Simulation summary

Within HSE12s, GaAl4N5 (space group No. 160) (at 8 GPa) is found to have a calculated lowest direct bandgap of 5.027 eV.
Within DD-r²SCANH, Mg3CdO4 (space group No. 65) (at 15 GPa) is found to have a calculated lowest direct bandgap of 6.172 eV.
Within DFT (r2SCAN), Be2Si2P3As (space group No. 5) is found to have a calculated lowest direct bandgap of 1.405 eV.
Ga5PAs4 (space group No. 119) was studied in evGW0@PBEsol, where its calculated lowest direct bandgap equals 1.592 eV. Experimentally, GaP0.2As0.8 (alloy, F-43m) has a band gap of 1.67 eV (polycrystal, 1e+17 carriers per cm³, 300 K, direct, electroreflectance).
MnAlSn (space group Pnma) was studied in HSEsol, where its calculated lowest direct bandgap equals 1.924 eV.
Within HSE06+D3, TaS2IBr (space group No. 2) is found to have a calculated lowest direct bandgap of 2.420 eV.
YbOCl (space group No. 166) (at 4 GPa) was studied in MS-B86bl (remark: 4f levels left out), where its calculated lowest direct bandgap equals 5.436 eV.
Within AM05, LiZn2InO4 (space group No. 121) is found to have a calculated lowest direct bandgap of 1.128 eV.
Al3Sb2As (space group No. 8) was studied in DFT (PBEsol), where its calculated lowest direct bandgap equals 0.545 eV.
Within HISS, AgGaI4 (space group No. 82) (at 3 GPa) is found to have a calculated lowest direct bandgap of 3.486 eV.
ScGaAlN3 (space group No. 44) was studied in DFT (PBEsol), where its calculated lowest direct bandgap equals 2.020 eV.
Within hybrid DFT (HSE06), CuAlSnSe4 (space group No. 82) (-2% biaxial strain in the (001) plane) is found to have a calculated lowest direct bandgap of 1.721 eV, a total energy per atom referenced to zero strain of 3.173 meV/atom and an average in-plane stress (tensile positive) of -1.024 GPa.